Computed values

Q: What does r2SCAN+rVV10 give for Zn2P2SeS5 (001) (space group No. 12) (against: water)?
A: The semi-local DFT ionization potential (IP) is 6.14 eV and the semilocal EA is 3.71 eV.